* FeGaF5 (space group C2/m, #12): r²SCAN+U, with HSE06's ε∞ highest phonon frequency at Γ with the non-analytical term correction 714 cm-1, birefringence Δn at zero frequency 0.81
* CuMo2O7 (space group P2/c, #13): r²SCAN+U, with HSE06's ε∞ highest phonon frequency at Γ with the non-analytical term correction 1007 cm-1, spectral width with ε′ < 0 between 770 and 1250 cm⁻¹ 35 cm-1
* MnTiGeO5 (space group P-1, #2): r²SCAN+U, with HSE06's ε∞ highest phonon frequency at Γ with the non-analytical term correction 900 cm-1, birefringence Δn at zero frequency 9.23
* Gd5Sc3O12 (space group I212121, #24): r²SCAN, with HSE06's ε∞ highest phonon frequency at Γ with the non-analytical term correction 646 cm-1
* Ruddlesden-Popper dicalcium manganate (space group I41/acd, #142): r²SCAN+U, with HSE06's ε∞ highest phonon frequency at Γ with the non-analytical term correction 838 cm-1, birefringence Δn at zero frequency 1.33
* Cu2Be4SiO8 (space group P42/mcm, #132): r²SCAN+U, with HSE06's ε∞ highest phonon frequency at Γ with the non-analytical term correction 1101 cm-1, spectral width with ε′ < 0 between 770 and 1250 cm⁻¹ 64 cm-1
* trirutile Cr2MoO6: r²SCAN+U, with HSE06's ε∞ highest phonon frequency at Γ with the non-analytical term correction 811 cm-1
* MnTiSiO5 (space group C2/c): r²SCAN+U, with HSE06's ε∞ highest phonon frequency at Γ with the non-analytical term correction 1030 cm-1
* FeTi6SbO16 (space group Pmmm, #47): r²SCAN+U, with PBEsol+U's ε∞ highest phonon frequency at Γ with the non-analytical term correction 804 cm-1, birefringence Δn at zero frequency 3.24
* SrMn(CO3)2 (space group R-3c, #167): r²SCAN+U, with HSE06's ε∞ highest phonon frequency at Γ with the non-analytical term correction 1562 cm-1, Pekar factor 1/ε∞ − 1/ε_0 0.265
* BiCoO(PO4) (space group P21/c, #14): r²SCAN+U, with HSE06's ε∞ highest phonon frequency at Γ with the non-analytical term correction 1117 cm-1, maximum refractive index n over all polarization directions 1.94
* nickel oxide (space group Fm-3m, #225): r²SCAN+U, with HSE06's ε∞ highest phonon frequency at Γ with the non-analytical term correction 593 cm-1
* Cu(BF4)F (space group P21/c, #14): r²SCAN, with HSE06's ε∞ highest phonon frequency at Γ with the non-analytical term correction 1254 cm-1, total bandwidth of hyperbolic dispersion 481 cm-1
* Ca3Mn2W2O12 (space group P1, #1): r²SCAN+U, with HSE06's ε∞ highest phonon frequency at Γ with the non-analytical term correction 893 cm-1, maximum refractive index n over all polarization directions 2.28
* LaGdO3 (space group Pna21): r²SCAN, with HSE06's ε∞ highest phonon frequency at Γ with the non-analytical term correction 593 cm-1